With binary-encounter-Bethe (BEB) theory on G0W0 levels//ωB97X-D3(BJ), we obtain for gaseous PO(OH)2 (name: dihydroxooxophosphorus) (remark: not checked against measurements) a total EI cross section (10 eV) of 0.0159 Å², a total EI cross section (12 eV) of 0.130 Å², a total EI cross section (15 eV) of 0.687 Å², a total EI cross section (20 eV) of 2.19 Å², a total EI cross section (30 eV) of 4.73 Å² and a total EI cross section (50 eV) of 7.23 Å².
Calculations on gaseous SeMe(NCO) (name: (isocyanato)(methyl)selenium) with G0W0@ωB97X-D3(BJ)//ωB97X-D3(BJ) yield a binding energy of the occupied level numbered 1 from the HOMO, degenerate sets counted once of 8.8 eV, a binding energy of the occupied level numbered 2 from the HOMO, degenerate sets counted once of 11.1 eV, a binding energy of the occupied level numbered 3 from the HOMO, degenerate sets counted once of 11.9 eV, a binding energy of the occupied level numbered 4 from the HOMO, degenerate sets counted once of 13.2 eV, a binding energy of the occupied level numbered 5 from the HOMO, degenerate sets counted once of 14.8 eV and a binding energy of the occupied level numbered 6 from the HOMO, degenerate sets counted once of 15.4 eV.
Calculations on the breaking of the Si-N bond by F⁻(aq) in silicon nitride modeled as the cluster Si(NH2)2(OH)-NHSiH3 (1 M etchant, 4 more waters treated explicitly, associative channel) with PBE0-D3(BJ)/SMD//B3LYP-D4 (remark: this method missed its lab check; the change with temperature is unreliable; ωB97M-V's Si-N barriers are far below those from measured etch rates) yield a base-10 logarithm of the per-bond Eyring rate in s⁻¹ at 80 °C and an etchant concentration of 1 mol L⁻¹ of 2.8.
Calculations on Ge on Si's site next to Sn on Si's site in alpha-quartz SiO2 (P3221) (charge -1, spin 1/2, about C1 symmetry, nucleus: Ge with 4 O at 1.71 to 1.75 Å, part of the defect, 3.0 Å from the atom with the most spin) with PBEsol on HSE06 geometries (remark: a lower, rearranged state exists; the isotropic part lacks core polarization) yield an isotropic hyperfine coupling A_iso of the ⁷³Ge nucleus of -5.58 MHz and a ⁷³Ge axial hyperfine parameter b (defined by A∥ = a + 2b) of 0.14 MHz.
Calculations on 2H-MoTe2 (P63/mmc) substitutionally doped with vanadium to 2.6×10²⁰ cm⁻³ (2% of the molybdenum sites) (layered bulk crystal, periodic neutral dopants, pristine r2SCAN+rVV10 cell, no SOC) with r2SCAN on r2SCAN+rVV10 geometries (remark: not checked against measurements) yield an energy of the K conduction valley above the CBM, undoped host of 0.138 eV, a change on doping in the energy of the conduction valley at K relative to the band edge of -0.003 eV, an energy of the K valence-band valley below the valence-band maximum in the undoped host of 0.071 eV and a Δ(E_VBM − E_K) of the valence valley at K on doping of -0.016 eV.
Calculations on the reaction H2O* → OH* + H* on Ru(0001) precovered with 0.6 cymene per nm² (1.59 nm² cell, cymene: p-cymene) with r2SCAN+rVV10//rev-vdW-DF2 (remark: the same calculation in rev-vdW-DF2 missed its lab check on clean surfaces' barriers; any barrier to entering the layer is left out) yield a transition-state level on the energy profile, with the gas-phase reactant as zero of -0.01 eV.
Calculations on the rupture of the Ti–O linkage of Ti(OH)3–OSi(OH)3 (a molecular model of titanium silicate) on reaction with H3PO4 in water (3 addl. explicit H2O, 1 M etchant, alt. path (not lowest found), ligand association at the metal first) with r2SCAN-D4/SMD//B3LYP-D4 (remark: this method missed its lab check; the metal has fewer neighbors than in many solids, so may react far more easily than its film; the metal may hold too few waters; ωB97M-V's barriers on metals are below measured ones; forms with a further bridge, which can be much lower, were left out) yield an effective activation Gibbs energy at 25 °C (maximum rise above the lowest preceding minimum, reactants included) of 48.0 kJ/mol.
With r2SCAN on r2SCAN+rVV10 geometries, we obtain for a surface Hf atom (bonded to 6 O, and to N of the adsorbate; 0.9 Å below the adsorbate-free surface's top heavy atom; one of 2 alike) beside intact adsorbed Sn(NMe2)4 on clean (-111)-oriented monoclinic HfO2 surface (coverage = 0.76/nm2) an initial-state Bader charge of Hf (no core hole) of 2.63 e, a q_Bader(Hf) with the core hole (hole charge included) of 2.74 e and a range of initial-state Hf 4f7/2 core-level shifts among like atoms (max − min) of 0.20 eV.